DFT results

1. caesium potassium antimonide (P-3m1, No. 164): HSE06+D3 calculated electronic band gap 1.06 eV [observed: CsK2Sb (cubic, Fm-3m): band gap 1.0 eV (p-type photocathode)]
2. Y2MnSi4 (Amm2): DFT-r2SCAN calculated electronic band gap 0.00 eV